First-principles data

We ran GGA-PBEsol on PtAgCuAl (Pmmm) (at 6 GPa) and found that its maximum first-shell bond length around copper is 2.786 angstrom and its relative volume change is -3.220 %.

When orthorhombic Zn2Cu3Ca (Cmmm) (biaxial ε∥ = -2%, (010) plane) is calculated with GGA-PBE, the maximum first-shell bond length around copper is 2.614 angstrom.

We ran r²SCAN on orthorhombic Sn2NiCu5 (Pmm2) (+1.2% uniaxial strain parallel to [001]) and found that its maximum first-shell bond length around copper is 3.016 angstrom and its average transverse strain is -0.392 %.

We ran GGA-PBE on orthorhombic Al6Cu6Lu (Immm) (biaxial ε∥ = +1.6%, (001) plane) and found that its maximum first-shell bond length around copper is 2.766 angstrom and its lattice strain perpendicular to the (001) planes is -0.828 %.

We ran GGA-PBEsol on monoclinic CuCo7 (C2/m) (-0.5% uniaxial strain parallel to [001]) and found that its maximum first-shell bond length around copper is 2.488 angstrom and its average transverse strain is 0.202 %.

When Ni4AuCuSn2 (Amm2) (+1% uniaxial strain along [100]) is calculated with GGA-PBEsol, the maximum first-shell bond length around copper is 2.814 angstrom and the average transverse strain is -0.374 %.

When orthorhombic SnCu3 (Pmmn) (biaxial ε∥ = +1.6%, (001) plane) is calculated with GGA-PBE, the maximum first-shell bond length around copper is 2.931 angstrom and the lattice strain perpendicular to the (001) planes is -2.398 %.

We ran GGA-PBEsol on monoclinic Cu2Ni3Co2 (Cm) (+0.8% uniaxial strain parallel to [001]) and found that its maximum first-shell bond length around copper is 2.562 angstrom and its average transverse strain is -0.278 %.